First-principles data

| compound | symmetry | system | method | result |
|---|---|---|---|---|
| Ag2CuPtO4 | P2/m | absolute temperature 300 K | DFT-r2SCAN | frequency below which heat is carried (50%) 127 cm-1; frequency below which heat is carried (90%) 269 cm-1 |
| SrAlTaO5 | C2/c | - | DFT-r2SCAN | electronic permittivity 3.65; ionic permittivity 16.0; refractive index 1.91; birefringence 0.070; reflectance below the gap 0.098; electronic polarisability 11.9 Å³ per formula unit |
| KCa(CO3)F | P-6m2 | - | DFT-r2SCAN | formation energy -2.6 eV/atom |
| CaInGaF6 | P312 | - | DFT-r2SCAN | largest Pockels coefficient 2.34 pm/V; largest n3r 8.82 pm/V; largest n3r over the permittivity along the field 0.83 pm/V |